- amorphous indium-zinc oxide (1:1 In:Zn), O atom (bonded to 3 In and 1 Zn; 3.04 Å from the defect) at an O vacancy holding one H (charge +1; as H on metal; the missing O was bonded to 1 In and 3 Zn; nearest metals Zn at 2.0 Å, In at 2.2 Å, Zn at 2.3 Å, In at 3.0 Å and Zn at 3.1 Å): HSE06 on r2SCAN geometries (remark: such values missed their lab check; a learned potential made the glass; includes a lasting rearrangement of the glass) ¹⁷O quadrupolar coupling constant C_Q 3.61 MHz
- amorphous multicomponent oxide with In, Ga and Zn cations in a mole ratio of 2:3:1, O atom (bonded to 1 In and 2 Ga; to 1 In and 3 Ga without the defect; 3.17 Å from the defect) at an O vacancy holding one H (charge -1; as H on metal; the missing O was bonded to 1 In, 1 Ga and 1 Zn; nearest metals In at 1.8 Å, Zn at 2.1 Å, Ga at 2.3 Å, In at 3.2 Å and In at 3.3 Å): HSE06 on r2SCAN geometries (remark: such values missed their lab check; a learned potential made the glass; it may ionize in a larger cell; metals trap two of the electrons, and in HSE06 such forms are almost never as stable as charge +1; includes a lasting rearrangement of the glass) ¹⁷O quadrupolar coupling constant C_Q 5.46 MHz
- amorphous indium-zinc oxide (1:2 In:Zn), O atom (bonded to 2 In and 2 Zn; 3.37 Å from the defect) at interstitial H (charge +1; as a hydroxyl; nearest metals Zn at 2.4 Å, Zn at 2.5 Å, Zn at 2.6 Å, Zn at 2.7 Å and In at 2.7 Å): r2SCAN (remark: such values missed their lab check; a learned potential made the glass; the sign means little, as η is near 1) ¹⁷O quadrupolar coupling constant C_Q -1.73 MHz, ηQ 0.96
- amorphous indium-zinc oxide (2:1 In:Zn), O atom (bonded to 4 In; 2.39 Å from the defect) at an O vacancy holding two H (charge +2; as one H on metal and a hydroxyl; the missing O was bonded to 4 In; nearest metals In at 1.9 Å, In at 2.0 Å, In at 2.4 Å, In at 2.6 Å and In at 3.3 Å): LAK on r2SCAN geometries (remark: such values missed their lab check; a learned potential made the glass; includes a lasting rearrangement of the glass) ¹⁷O quadrupolar coupling constant C_Q 1.86 MHz
- amorphous multicomponent oxide with In, Ga and Zn cations in a mole ratio of 10:1:1, O atom (bonded to 2 In and 2 Zn; 3.86 Å from the defect) at interstitial H (charge -1; as H on metal; nearest metals Zn at 1.8 Å, In at 1.9 Å, In at 2.9 Å, In at 3.3 Å and In at 3.4 Å): LAK on r2SCAN geometries (remark: such values missed their lab check; a learned potential made the glass; the structure isn't a minimum in HSE06; usually not the lowest form at this charge) ¹⁷O quadrupolar coupling constant C_Q -2.09 MHz
- amorphous In-Ga oxide (In:Ga = 3:1), O atom (bonded to 4 In; 3.24 Å from the defect) at interstitial H (charge -1; as H on metal; nearest metals In at 1.8 Å, In at 1.9 Å, In at 3.0 Å, In at 3.1 Å and In at 3.1 Å): LAK on r2SCAN geometries (remark: such values missed their lab check; a learned potential made the glass; usually not the lowest form at this charge) ¹⁷O quadrupolar coupling constant C_Q -1.55 MHz
- amorphous multicomponent oxide with In, Ga and Zn cations in a mole ratio of 4:1:1, O atom (bonded to 2 In, 1 Ga and 1 Zn; 3.40 Å from the defect) at an O vacancy holding one H (charge +1; as H on metal; the missing O was bonded to 2 In, 1 Ga and 1 Zn; nearest metals Ga at 1.6 Å, Zn at 2.1 Å, In at 2.4 Å, In at 2.5 Å and Ga at 3.2 Å): r2SCAN (remark: such values missed their lab check; a learned potential made the glass) ¹⁷O quadrupolar coupling constant C_Q 1.54 MHz, ηQ 0.28
- amorphous In-Ga-Zn oxide (In:Ga:Zn = 3:2:1), O atom (bonded to 2 In, 1 Ga and 1 Zn at 1.86 to 2.48 Å), defect-free, quenched sample 8: r2SCAN with semicore states (remark: such values missed their lab check; a learned potential made the glass; the sign means little, as η is near 1) ¹⁷O quadrupolar coupling constant C_Q 3.78 MHz